When the CdSiAs2(110) (I-42d)/CuBr(110) (F-43m) interface is calculated with r²SCAN+rVV10 (remark: this method missed its lab check), the valence offset (film less substrate) is -0.38 eV and the conduction offset (film less substrate) is -0.13 eV.
When I-42d AgAlS2(110) on Fd-3m Si(110), fit 2 is calculated with r²SCAN+rVV10 with HSE06 band edges (remark: this method missed its lab check), the valence offset (film less substrate) is -1.63 eV and the conduction offset (film less substrate) is 0.45 eV.
We ran r²SCAN+rVV10 with HSE06 band edges on the InSb(110) (F-43m)/BeSiN2(010) (Pna2_1) interface and found that its valence offset (film less substrate) is 2.38 eV and its conduction offset (film less substrate) is -4.04 eV.
When F-43m ScAuSn(100) on R-3m CuAlO2(01-12) is calculated with r²SCAN+rVV10 with HSE06 band edges, the valence offset (film less substrate) is 2.31 eV and the conduction offset (film less substrate) is -1.03 eV.